Relaxed structures from a DFT study of these cases:
- a layer of atomic O on the Ni/Si-terminated NiSi(010) surface; axes b < a < c, 5.2 O atoms/nm²
- subsurface interstitial O under the Ni/Si-terminated NiSi(010) surface; axes b < a < c
- inward diffusion of O at the Ni/Si-terminated NiSi(010) surface; axes b < a < c
- outward diffusion of O at the Ni/Si-terminated NiSi(010) surface; axes b < a < c
- the transition state for diffusion of O into the Ni/Si-terminated NiSi(010) surface; axes b < a < c

They can include metastable forms, forms that only their symmetry keeps from distorting, and reference structures, such as a clean host or a free molecule. Many lattices were held, and may come from another functional. Learned potentials proposed many of the starting structures, and made any amorphous part.

A slab (28 Ni, 3 O and 28 Si atoms), relaxed in rev-vdW-DF2 with the first 16 atoms held:
59
Lattice="7.6088 0 0 -0.6272 7.5829 0 0 0 23.6" pbc="T T F"
Ni 6.301 1.15 5.5
Ni 0.941 2.583 5.5
Si 3.208 2.787 5.5
Si 6.317 3.427 5.5
Ni 2.183 4.942 5.5
Ni 4.431 6.374 5.5
Si 6.699 6.578 5.5
Si 2.199 7.218 5.5
Si 4.782 0.365 7.181
Si 0.283 1.005 7.181
Ni 2.55 1.209 7.181
Ni 4.799 2.641 7.181
Si 0.664 4.156 7.181
Si 3.774 4.796 7.181
Ni 6.041 5 7.181
Ni 0.681 6.433 7.181
Si 3.187 2.786 8.836
Si 6.322 3.425 8.843
Si 6.675 6.579 8.83
Si 2.2 7.218 8.845
Ni 6.289 1.143 8.865
Ni 0.928 2.573 8.881
Ni 2.172 4.934 8.862
Ni 4.416 6.365 8.877
Si 4.76 0.371 10.521
Si 0.284 0.986 10.525
Ni 4.793 2.648 10.506
Si 0.651 4.165 10.527
Si 3.77 4.781 10.528
Ni 6.043 5.005 10.537
Ni 0.672 6.431 10.497
Ni 2.552 1.214 10.554
Ni 6.283 1.141 12.174
Ni 0.933 2.593 12.166
Si 3.241 2.818 12.23
Si 6.306 3.396 12.187
Ni 2.18 4.927 12.223
Ni 4.431 6.369 12.16
Si 6.739 6.585 12.234
Si 2.162 7.153 12.171
Ni 2.519 1.19 13.686
Si 4.701 0.421 13.773
Si 0.246 0.945 13.821
Si 0.653 4.212 13.83
Ni 6.052 5.009 13.771
Si 3.795 4.82 13.896
Ni 4.769 2.688 14.023
Ni 0.63 6.48 14.146
Ni 0.893 2.531 15.189
Ni 4.388 6.446 15.31
Ni 6.21 1.145 15.403
Si 6.443 3.385 15.51
Ni 2.197 4.838 15.454
Si 3.088 2.531 15.606
Si 2.324 7.296 15.556
Si 6.723 5.993 15.799
O 5.879 7.204 16.519
O 2.946 1.098 16.576
O 6.562 4.582 16.71

A slab (28 Ni, 3 O and 28 Si atoms), relaxed in rev-vdW-DF2 with the first 16 atoms held:
59
Lattice="7.6088 0 0 -0.6272 7.5829 0 0 0 23.6" pbc="T T F"
Ni 6.301 1.15 5.5
Ni 0.941 2.583 5.5
Si 3.208 2.787 5.5
Si 6.317 3.427 5.5
Ni 2.183 4.942 5.5
Ni 4.431 6.374 5.5
Si 6.699 6.578 5.5
Si 2.199 7.218 5.5
Si 4.782 0.365 7.181
Si 0.283 1.005 7.181
Ni 2.55 1.209 7.181
Ni 4.799 2.641 7.181
Si 0.664 4.156 7.181
Si 3.774 4.796 7.181
Ni 6.041 5 7.181
Ni 0.681 6.433 7.181
Si 3.187 2.785 8.837
Si 6.324 3.425 8.841
Si 6.684 6.582 8.835
Si 2.2 7.21 8.842
Ni 6.29 1.142 8.873
Ni 0.928 2.569 8.872
Ni 2.17 4.932 8.859
Ni 4.421 6.365 8.871
Si 4.769 0.36 10.533
Si 0.286 0.98 10.529
Ni 2.549 1.196 10.547
Ni 4.794 2.645 10.5
Si 0.65 4.161 10.522
Si 3.769 4.802 10.529
Ni 6.046 5.012 10.532
Ni 0.674 6.432 10.515
Si 3.192 2.824 12.145
Ni 6.307 1.139 12.172
Ni 0.92 2.59 12.188
Si 6.338 3.412 12.167
Ni 2.154 4.919 12.214
Ni 4.423 6.369 12.197
Si 6.722 6.581 12.249
Si 2.174 7.156 12.198
Ni 2.557 1.234 13.681
Si 4.763 0.425 13.817
Ni 4.792 2.655 13.75
Si 3.78 4.714 13.839
Ni 6.028 4.959 13.815
Si 0.282 1.027 13.873
Si 0.614 4.186 13.884
Ni 0.624 6.487 14.074
Ni 4.304 6.359 15.258
Ni 6.329 0.999 15.439
Ni 0.76 2.619 15.434
Ni 2.199 4.81 15.401
Si 2.27 7.305 15.517
Si 3.307 2.698 15.735
Si 6.54 6.365 15.651
Si 6.257 3.583 15.836
O 2.759 1.195 16.411
O 4.832 2.905 16.503
O 6.513 5.032 16.724

A slab (28 Ni, 3 O and 28 Si atoms), relaxed in rev-vdW-DF2 with the first 16 atoms held:
59
Lattice="7.6088 0 0 -0.6272 7.5829 0 0 0 23.6" pbc="T T F"
Ni 6.301 1.15 5.5
Ni 0.941 2.583 5.5
Si 3.208 2.787 5.5
Si 6.317 3.427 5.5
Ni 2.183 4.942 5.5
Ni 4.431 6.374 5.5
Si 6.699 6.578 5.5
Si 2.199 7.218 5.5
Si 4.782 0.365 7.181
Si 0.283 1.005 7.181
Ni 2.55 1.209 7.181
Ni 4.799 2.641 7.181
Si 0.664 4.156 7.181
Si 3.774 4.796 7.181
Ni 6.041 5 7.181
Ni 0.681 6.433 7.181
Si 3.194 2.792 8.835
Si 6.32 3.413 8.836
Si 6.697 6.584 8.84
Si 2.209 7.196 8.828
Ni 6.288 1.141 8.874
Ni 0.93 2.571 8.858
Ni 2.175 4.926 8.887
Ni 4.426 6.364 8.868
Si 4.751 0.37 10.526
Si 0.288 0.991 10.518
Ni 2.541 1.195 10.498
Ni 4.782 2.648 10.522
Si 0.649 4.133 10.544
Si 3.792 4.797 10.535
Ni 6.059 5.009 10.501
Ni 0.693 6.439 10.528
Ni 2.161 4.929 12.14
Ni 6.299 1.136 12.155
Si 3.114 2.737 12.155
Si 6.347 3.407 12.154
Ni 4.415 6.425 12.187
Si 6.721 6.638 12.198
Ni 0.897 2.523 12.265
Si 2.21 7.257 12.258
Ni 4.759 2.617 13.611
Ni 6.05 5.037 13.63
Si 3.771 4.733 13.725
Ni 0.73 6.463 13.828
Si 0.566 4.162 13.878
Si 5.001 0.41 14.018
Si 0.243 0.919 14.003
Ni 2.595 1.214 14.069
Ni 2.161 4.814 15.304
Ni 4.375 6.239 15.358
Si 2.312 7.036 15.449
Ni 0.712 2.595 15.493
Si 3.367 2.906 15.526
O 5.97 5.032 15.589
Ni 6.563 0.625 15.785
O 4.789 2.853 16.499
Si 6.36 3.522 16.459
Si 6.531 6.117 16.842
O 6.653 4.653 17.741

A slab (28 Ni, 3 O and 28 Si atoms), relaxed in rev-vdW-DF2 with the first 16 atoms held:
59
Lattice="7.6088 0 0 -0.6272 7.5829 0 0 0 23.6" pbc="T T F"
Ni 6.301 1.15 5.5
Ni 0.941 2.583 5.5
Si 3.208 2.787 5.5
Si 6.317 3.427 5.5
Ni 2.183 4.942 5.5
Ni 4.431 6.374 5.5
Si 6.699 6.578 5.5
Si 2.199 7.218 5.5
Si 4.782 0.365 7.181
Si 0.283 1.005 7.181
Ni 2.55 1.209 7.181
Ni 4.799 2.641 7.181
Si 0.664 4.156 7.181
Si 3.774 4.796 7.181
Ni 6.041 5 7.181
Ni 0.681 6.433 7.181
Si 3.204 2.786 8.846
Si 6.312 3.413 8.848
Si 6.693 6.586 8.835
Si 2.202 7.195 8.83
Ni 6.287 1.142 8.874
Ni 0.937 2.579 8.86
Ni 2.173 4.923 8.88
Ni 4.419 6.357 8.87
Si 4.738 0.361 10.521
Si 0.32 0.985 10.486
Ni 2.548 1.189 10.522
Ni 4.77 2.65 10.547
Si 3.77 4.78 10.544
Ni 6.053 5.025 10.501
Ni 0.695 6.431 10.533
Si 0.66 4.14 10.552
Ni 6.329 1.146 11.992
Si 3.125 2.711 12.198
Si 6.341 3.475 12.159
Ni 2.167 4.92 12.214
Ni 4.44 6.381 12.173
Si 6.717 6.615 12.234
Ni 0.882 2.542 12.29
Si 2.161 7.226 12.275
Ni 4.808 2.608 13.608
Si 3.855 4.707 13.755
Si 0.556 4.179 13.902
Ni 6.064 5.024 13.912
Si 4.788 0.107 14.026
Si 0.193 1.034 14.021
Ni 0.624 6.473 13.962
Ni 2.712 1.129 14.113
O 6.082 1.144 14.437
Ni 2.216 4.801 15.274
Ni 1.005 2.621 15.437
Si 3.441 2.891 15.545
Ni 4.373 6.045 15.518
Si 2.346 6.993 15.725
Si 6.475 3.442 15.988
Si 6.625 6.14 15.979
Ni 1.014 0.316 16.051
O 4.925 2.862 16.399
O 6.734 4.776 16.983

A slab (28 Ni, 3 O and 28 Si atoms), relaxed in rev-vdW-DF2 with the first 16 atoms held:
59
Lattice="7.6088 0 0 -0.6272 7.5829 0 0 0 23.6" pbc="T T F"
Ni 6.301 1.15 5.5
Ni 0.941 2.583 5.5
Si 3.208 2.787 5.5
Si 6.317 3.427 5.5
Ni 2.183 4.942 5.5
Ni 4.431 6.374 5.5
Si 6.699 6.578 5.5
Si 2.199 7.218 5.5
Si 4.782 0.365 7.181
Si 0.283 1.005 7.181
Ni 2.55 1.209 7.181
Ni 4.799 2.641 7.181
Si 0.664 4.156 7.181
Si 3.774 4.796 7.181
Ni 6.041 5 7.181
Ni 0.681 6.433 7.181
Si 3.213 2.798 8.845
Si 6.645 6.587 8.796
Si 2.203 7.204 8.839
Ni 6.275 1.154 8.876
Ni 0.935 2.565 8.851
Si 6.314 3.43 8.858
Ni 2.191 4.919 8.894
Ni 4.412 6.359 8.881
Ni 0.59 6.454 10.338
Si 4.79 0.351 10.549
Si 0.283 1.016 10.532
Ni 2.565 1.224 10.51
Si 0.658 4.106 10.524
Ni 4.81 2.648 10.559
Si 3.797 4.802 10.568
Ni 6.077 5.009 10.598
Ni 6.352 1.096 12.243
Si 3.203 2.747 12.24
Si 6.366 3.411 12.244
Ni 2.218 4.785 12.217
Ni 0.93 2.547 12.297
Ni 4.376 6.397 12.271
Si 2.321 7.501 12.338
O 1.018 6.395 12.437
Si 6.734 6.536 12.381
Ni 4.842 2.664 13.829
Si 3.764 4.752 13.923
Ni 6.017 4.93 13.935
Si 4.812 0.418 14.022
Si 0.293 1.081 14.003
Ni 2.615 1.3 14.133
Si 0.56 4.107 14.078
Ni 0.323 6.513 14.578
Ni 2.124 4.912 15.438
Ni 4.247 6.339 15.462
Ni 6.422 0.866 15.63
Ni 0.826 2.519 15.661
Si 3.241 2.944 15.675
Si 2.188 7.185 15.704
Si 6.133 3.286 16.011
Si 6.378 6.081 16.03
O 4.604 2.871 16.679
O 6.487 4.68 16.953

A slab (28 Ni, 3 O and 28 Si atoms), relaxed in rev-vdW-DF2 with the first 16 atoms held:
59
Lattice="7.6088 0 0 -0.6272 7.5829 0 0 0 23.6" pbc="T T F"
Ni 6.301 1.15 5.5
Ni 0.941 2.583 5.5
Si 3.208 2.787 5.5
Si 6.317 3.427 5.5
Ni 2.183 4.942 5.5
Ni 4.431 6.374 5.5
Si 6.699 6.578 5.5
Si 2.199 7.218 5.5
Si 4.782 0.365 7.181
Si 0.283 1.005 7.181
Ni 2.55 1.209 7.181
Ni 4.799 2.641 7.181
Si 0.664 4.156 7.181
Si 3.774 4.796 7.181
Ni 6.041 5 7.181
Ni 0.681 6.433 7.181
Si 3.197 2.774 8.85
Si 6.315 3.421 8.848
Ni 6.299 1.157 8.859
Ni 0.933 2.577 8.873
Ni 2.159 4.928 8.854
Ni 4.425 6.35 8.874
Si 6.7 6.589 8.852
Si 2.19 7.21 8.852
Si 4.781 0.383 10.463
Si 0.292 1.021 10.534
Si 3.715 4.73 10.519
Ni 6.042 4.993 10.501
Ni 0.69 6.454 10.547
Ni 2.552 1.199 10.573
Ni 4.765 2.64 10.569
Si 0.656 4.162 10.55
Ni 4.478 6.25 11.979
Ni 6.331 1.203 12.124
Si 6.293 3.464 12.208
Ni 2.125 4.945 12.25
Si 6.666 6.62 12.232
Ni 0.919 2.618 12.277
Si 3.164 2.8 12.289
Si 1.866 7.34 12.4
O 3.479 7.514 12.981
Si 0.153 1.097 13.944
Ni 4.797 2.79 13.871
Si 0.529 4.2 13.923
Si 3.766 4.895 13.902
Ni 5.987 5.042 13.854
Ni 0.499 6.514 14.032
Ni 2.375 1.482 14.312
Si 4.525 0.652 14.463
Ni 2.052 5.027 15.358
Ni 6.361 1.026 15.639
Ni 0.641 2.72 15.604
Ni 4.162 6.399 15.633
Si 3.149 3.123 15.715
Si 6.476 6.423 15.728
Si 1.975 7.253 15.779
Si 6.079 3.609 15.959
O 4.571 3.101 16.649
O 6.337 5.095 16.789

A slab (28 Ni, 3 O and 28 Si atoms), relaxed in rev-vdW-DF2 with the first 16 atoms held:
59
Lattice="7.6088 0 0 -0.6272 7.5829 0 0 0 23.6" pbc="T T F"
Ni 6.301 1.15 5.5
Ni 0.941 2.583 5.5
Si 3.208 2.787 5.5
Si 6.317 3.427 5.5
Ni 2.183 4.942 5.5
Ni 4.431 6.374 5.5
Si 6.699 6.578 5.5
Si 2.199 7.218 5.5
Si 4.782 0.365 7.181
Si 0.283 1.005 7.181
Ni 2.55 1.209 7.181
Ni 4.799 2.641 7.181
Si 0.664 4.156 7.181
Si 3.774 4.796 7.181
Ni 6.041 5 7.181
Ni 0.681 6.433 7.181
Si 3.189 2.795 8.83
Si 6.327 3.435 8.848
Si 2.213 7.158 8.794
Ni 6.285 1.141 8.863
Ni 0.914 2.586 8.895
Ni 2.167 4.92 8.881
Ni 4.441 6.352 8.869
Si 6.708 6.576 8.863
Ni 2.578 1.121 10.322
Si 4.788 0.357 10.542
Si 0.237 0.986 10.536
Ni 4.805 2.654 10.501
Si 0.662 4.177 10.569
Si 3.754 4.826 10.55
Ni 6.043 5.024 10.56
Ni 0.69 6.466 10.613
Ni 0.775 2.607 12.237
Si 6.297 3.436 12.219
Ni 6.282 1.127 12.295
Si 3.421 2.906 12.259
Ni 2.183 4.866 12.294
Ni 4.361 6.422 12.264
Si 6.692 6.609 12.301
Si 2.137 7.233 12.398
O 2.463 1.501 12.466
Ni 4.906 2.664 13.919
Ni 6.036 5.003 13.898
Si 0.571 4.125 13.974
Si 3.796 4.752 13.975
Si 4.831 0.359 14.064
Si 0.257 0.996 14.108
Ni 0.621 6.443 14.068
Ni 2.649 1.047 14.586
Ni 2.137 4.785 15.471
Ni 4.324 6.286 15.546
Ni 0.794 2.596 15.607
Ni 6.355 0.923 15.712
Si 3.321 2.886 15.757
Si 6.597 6.335 15.766
Si 2.188 6.957 15.938
Si 6.282 3.565 15.986
O 4.81 2.925 16.632
O 6.509 5.027 16.857

A slab (28 Ni, 3 O and 28 Si atoms), relaxed in rev-vdW-DF2 with the first 16 atoms held:
59
Lattice="7.6088 0 0 -0.6272 7.5829 0 0 0 23.6" pbc="T T F"
Ni 6.301 1.15 5.5
Ni 0.941 2.583 5.5
Si 3.208 2.787 5.5
Si 6.317 3.427 5.5
Ni 2.183 4.942 5.5
Ni 4.431 6.374 5.5
Si 6.699 6.578 5.5
Si 2.199 7.218 5.5
Si 4.782 0.365 7.181
Si 0.283 1.005 7.181
Ni 2.55 1.209 7.181
Ni 4.799 2.641 7.181
Si 0.664 4.156 7.181
Si 3.774 4.796 7.181
Ni 6.041 5 7.181
Ni 0.681 6.433 7.181
Si 3.194 2.828 8.828
Si 6.33 3.426 8.845
Si 2.159 7.194 8.835
Ni 6.312 1.131 8.894
Ni 0.906 2.589 8.85
Ni 2.191 4.926 8.914
Ni 4.43 6.341 8.859
Si 6.694 6.542 8.863
Si 4.636 0.462 10.295
Ni 2.438 1.295 10.406
Ni 4.833 2.661 10.541
Si 0.242 0.939 10.576
Si 0.708 4.098 10.587
Si 3.826 4.804 10.618
Ni 6.097 4.976 10.577
Ni 0.691 6.39 10.561
O 3.505 7.363 11.754
Si 3.202 2.713 12.186
Si 6.404 3.36 12.224
Ni 0.985 2.493 12.276
Ni 2.184 4.838 12.298
Si 1.885 7.278 12.296
Ni 6.475 1.075 12.369
Si 6.821 6.466 12.363
Ni 4.659 6.168 12.604
Ni 4.839 2.54 13.682
Si 3.859 4.581 13.946
Si 0.707 4.006 14.006
Ni 6.162 4.778 14
Si 0.412 0.922 14.064
Ni 2.709 1.133 14.131
Ni 0.75 6.324 14.109
Si 5.1 0.393 14.175
Ni 4.532 6.18 15.393
Ni 2.26 4.745 15.474
Si 2.468 7.001 15.526
Ni 0.988 2.462 15.622
Si 3.449 2.792 15.649
Ni 6.684 0.739 15.824
Si 6.753 6.089 15.84
Si 6.441 3.418 15.987
O 4.929 2.792 16.534
O 6.787 4.799 16.955

A slab (28 Ni, 3 O and 28 Si atoms), relaxed in rev-vdW-DF2 with the first 16 atoms held:
59
Lattice="7.6088 0 0 -0.6272 7.5829 0 0 0 23.6" pbc="T T F"
Ni 6.301 1.15 5.5
Ni 0.941 2.583 5.5
Si 3.208 2.787 5.5
Si 6.317 3.427 5.5
Ni 2.183 4.942 5.5
Ni 4.431 6.374 5.5
Si 6.699 6.578 5.5
Si 2.199 7.218 5.5
Si 4.782 0.365 7.181
Si 0.283 1.005 7.181
Ni 2.55 1.209 7.181
Ni 4.799 2.641 7.181
Si 0.664 4.156 7.181
Si 3.774 4.796 7.181
Ni 6.041 5 7.181
Ni 0.681 6.433 7.181
Si 3.19 2.793 8.82
Si 6.323 3.403 8.835
Si 6.693 6.586 8.837
Si 2.205 7.199 8.824
Ni 6.295 1.129 8.896
Ni 0.92 2.578 8.865
Ni 2.168 4.923 8.885
Ni 4.429 6.366 8.865
Si 4.722 0.36 10.53
Ni 2.539 1.236 10.483
Ni 4.798 2.611 10.515
Si 3.825 4.749 10.486
Ni 6.046 4.975 10.514
Ni 0.694 6.463 10.514
Si 0.296 1.059 10.573
Si 0.637 4.157 10.566
Ni 2.271 4.956 12.081
Si 6.61 6.559 12.054
Ni 6.32 1.088 12.235
Si 3.128 2.761 12.179
Ni 4.359 6.391 12.164
Si 2.15 7.257 12.241
Si 6.166 3.401 12.266
Ni 0.849 2.695 12.351
O -0.378 5.89 13.489
Si 0.81 4.675 13.712
Ni 4.604 2.639 13.847
Si 4.8 0.391 13.88
Si 0.255 1.12 13.99
Ni 2.527 1.204 14.044
Si 3.7 4.911 13.997
Ni 5.97 4.528 14.352
Ni 0.487 3.037 15.216
Ni 4.685 6.437 15.413
Ni 6.296 1.119 15.517
Si 2.858 3.02 15.529
Ni 1.836 5.125 15.627
Ni 0.352 7.331 15.707
Si 2.598 7.254 15.674
Si 5.65 3.181 16.219
Si 7.036 5.338 16.225
O 4.042 3.016 16.738
O 6.381 4.242 17.35

A slab (28 Ni, 3 O and 28 Si atoms), relaxed in rev-vdW-DF2 with the first 16 atoms held:
59
Lattice="7.6088 0 0 -0.6272 7.5829 0 0 0 23.6" pbc="T T F"
Ni 6.301 1.15 5.5
Ni 0.941 2.583 5.5
Si 3.208 2.787 5.5
Si 6.317 3.427 5.5
Ni 2.183 4.942 5.5
Ni 4.431 6.374 5.5
Si 6.699 6.578 5.5
Si 2.199 7.218 5.5
Si 4.782 0.365 7.181
Si 0.283 1.005 7.181
Ni 2.55 1.209 7.181
Ni 4.799 2.641 7.181
Si 0.664 4.156 7.181
Si 3.774 4.796 7.181
Ni 6.041 5 7.181
Ni 0.681 6.433 7.181
Si 3.183 2.787 8.83
Si 6.32 3.406 8.828
Si 6.7 6.599 8.834
Si 2.207 7.208 8.837
Ni 6.286 1.134 8.88
Ni 0.928 2.567 8.861
Ni 2.176 4.934 8.87
Ni 4.422 6.37 8.875
Si 0.293 0.982 10.531
Ni 2.551 1.186 10.538
Ni 4.765 2.63 10.499
Si 0.669 4.154 10.523
Si 3.763 4.795 10.55
Ni 6.043 5.031 10.461
Ni 0.701 6.441 10.533
Si 4.767 0.361 10.556
Si 6.343 3.428 12.033
Ni 6.341 1.131 12.201
Si 3.148 2.763 12.182
Ni 2.143 4.909 12.196
Ni 4.438 6.397 12.195
Si 6.748 6.6 12.221
Ni 0.897 2.555 12.251
Si 2.188 7.198 12.296
Ni 4.809 2.67 13.643
Ni 5.975 5.064 13.679
Si 3.746 4.777 13.821
Si 4.939 0.414 13.965
Si 0.351 0.928 13.988
Ni 2.652 1.178 14.011
Ni 0.623 6.3 14.007
Si 0.558 3.916 14.054
O 6.515 3.46 14.698
Ni 2.149 4.791 15.38
Ni 4.369 6.309 15.383
Si 2.247 7.081 15.528
Si 3.422 2.884 15.594
Ni 1.119 2.313 15.721
Si 6.632 6.1 15.734
Ni 6.607 0.691 15.752
Si 6.474 3.207 16.406
O 4.817 2.815 16.584
O 6.631 4.837 16.867

A slab (28 Ni, 3 O and 28 Si atoms), relaxed in rev-vdW-DF2 with the first 16 atoms held:
59
Lattice="7.6088 0 0 -0.6272 7.5829 0 0 0 23.6" pbc="T T F"
Ni 6.301 1.15 5.5
Ni 0.941 2.583 5.5
Si 3.208 2.787 5.5
Si 6.317 3.427 5.5
Ni 2.183 4.942 5.5
Ni 4.431 6.374 5.5
Si 6.699 6.578 5.5
Si 2.199 7.218 5.5
Si 4.782 0.365 7.181
Si 0.283 1.005 7.181
Ni 2.55 1.209 7.181
Ni 4.799 2.641 7.181
Si 0.664 4.156 7.181
Si 3.774 4.796 7.181
Ni 6.041 5 7.181
Ni 0.681 6.433 7.181
Si 3.194 2.791 8.836
Si 6.323 3.412 8.833
Si 6.694 6.589 8.836
Si 2.201 7.201 8.837
Ni 6.288 1.14 8.871
Ni 0.929 2.569 8.867
Ni 2.173 4.931 8.872
Ni 4.424 6.368 8.872
Si 4.761 0.372 10.533
Si 0.284 0.976 10.526
Ni 2.547 1.196 10.515
Ni 4.794 2.648 10.516
Si 0.649 4.161 10.521
Si 3.774 4.799 10.533
Ni 6.048 5.007 10.496
Ni 0.682 6.443 10.534
Si 3.171 2.792 12.146
Ni 6.309 1.147 12.176
Ni 0.936 2.564 12.186
Si 6.344 3.43 12.171
Ni 2.15 4.946 12.183
Ni 4.429 6.392 12.191
Si 6.688 6.554 12.215
Si 2.186 7.234 12.259
Ni 4.788 2.685 13.706
Si 0.33 0.966 13.835
Si 3.787 4.799 13.786
Si 4.859 0.456 13.89
Ni 2.614 1.265 13.94
Si 0.589 4.112 13.869
Ni 6.031 4.916 13.902
Ni 0.606 6.427 13.913
Ni 2.114 4.979 15.232
Ni 4.329 6.382 15.314
Ni 1.01 2.501 15.446
Ni 6.468 0.972 15.515
Si 3.231 3.023 15.471
Si 2.224 7.21 15.497
Si 6.603 6.414 15.588
Si 5.916 3.882 16.046
O 6.957 2.642 16.377
O 4.438 3.307 16.618
O 6.465 5.265 16.854

A slab (28 Ni, 3 O and 28 Si atoms), relaxed in rev-vdW-DF2 with the first 16 atoms held:
59
Lattice="7.6088 0 0 -0.6272 7.5829 0 0 0 23.6" pbc="T T F"
Ni 6.301 1.15 5.5
Ni 0.941 2.583 5.5
Si 3.208 2.787 5.5
Si 6.317 3.427 5.5
Ni 2.183 4.942 5.5
Ni 4.431 6.374 5.5
Si 6.699 6.578 5.5
Si 2.199 7.218 5.5
Si 4.782 0.365 7.181
Si 0.283 1.005 7.181
Ni 2.55 1.209 7.181
Ni 4.799 2.641 7.181
Si 0.664 4.156 7.181
Si 3.774 4.796 7.181
Ni 6.041 5 7.181
Ni 0.681 6.433 7.181
Si 3.182 2.783 8.826
Si 6.323 3.428 8.85
Si 2.199 7.201 8.836
Ni 6.288 1.142 8.86
Ni 0.924 2.575 8.856
Ni 2.17 4.927 8.875
Ni 4.427 6.363 8.869
Si 6.69 6.577 8.855
Si 4.746 0.354 10.532
Si 0.278 1.06 10.535
Ni 2.536 1.197 10.518
Ni 4.797 2.617 10.48
Si 3.816 4.754 10.494
Ni 0.684 6.444 10.536
Si 0.665 4.133 10.558
Ni 6.073 5.004 10.57
Ni 2.218 4.909 12.109
Ni 4.38 6.387 12.145
Ni 6.281 1.136 12.189
Si 3.212 2.735 12.176
Si 6.326 3.35 12.158
Si 6.697 6.679 12.171
Si 2.12 7.183 12.272
Ni 0.93 2.64 12.362
Ni 5.868 4.995 13.531
Si 0.487 0.848 13.796
Ni 4.815 2.633 13.809
Si 3.702 4.743 13.85
Si 4.847 0.314 13.9
Ni 2.711 1.161 13.983
Si 1.019 4.361 13.975
O -0.08 5.579 14.401
Ni 0.862 2.623 15.333
Ni 6.522 0.886 15.369
Ni 4.556 6.235 15.375
Si 3.215 2.673 15.674
Ni 2.392 4.792 15.708
Si 6.049 3.266 15.794
Si 6.876 6.269 15.849
Si 2.599 7.12 15.785
Ni 1.277 0.371 16.061
O 6.151 4.865 16.483
O 4.618 2.752 16.636

A slab (28 Ni, 3 O and 28 Si atoms), relaxed in rev-vdW-DF2 with the first 16 atoms held:
59
Lattice="7.6088 0 0 -0.6272 7.5829 0 0 0 23.6" pbc="T T F"
Ni 6.301 1.15 5.5
Ni 0.941 2.583 5.5
Si 3.208 2.787 5.5
Si 6.317 3.427 5.5
Ni 2.183 4.942 5.5
Ni 4.431 6.374 5.5
Si 6.699 6.578 5.5
Si 2.199 7.218 5.5
Si 4.782 0.365 7.181
Si 0.283 1.005 7.181
Ni 2.55 1.209 7.181
Ni 4.799 2.641 7.181
Si 0.664 4.156 7.181
Si 3.774 4.796 7.181
Ni 6.041 5 7.181
Ni 0.681 6.433 7.181
Si 3.198 2.788 8.841
Si 6.318 3.406 8.837
Si 6.696 6.585 8.84
Si 2.204 7.204 8.834
Ni 6.288 1.137 8.872
Ni 0.932 2.569 8.859
Ni 2.175 4.931 8.87
Ni 4.424 6.363 8.873
Si 4.757 0.366 10.528
Si 0.289 0.99 10.521
Ni 2.55 1.201 10.514
Ni 4.786 2.639 10.545
Si 0.669 4.152 10.527
Si 3.771 4.783 10.532
Ni 6.046 4.996 10.499
Ni 0.692 6.438 10.53
Si 6.356 3.414 12.143
Ni 6.312 1.13 12.186
Ni 0.92 2.552 12.213
Si 3.147 2.756 12.195
Ni 2.177 4.933 12.193
Ni 4.421 6.379 12.169
Si 6.683 6.598 12.168
Si 2.2 7.241 12.249
Ni 4.823 2.649 13.677
Si 0.584 4.155 13.838
Si 3.834 4.783 13.812
Ni 6.055 4.992 13.75
Ni 0.642 6.415 13.815
Si 4.807 0.366 13.869
Si 0.318 0.956 13.884
Ni 2.611 1.157 14.074
Ni 2.182 4.813 15.258
Ni 6.351 0.976 15.433
Ni 0.813 2.589 15.398
Ni 4.281 6.389 15.435
Si 3.294 2.865 15.516
Si 6.232 3.521 15.733
Si 2.002 7.043 15.651
Si 6.857 6.529 15.835
O 4.78 2.84 16.401
O 6.305 5.054 16.507
O 0.673 6.907 16.72
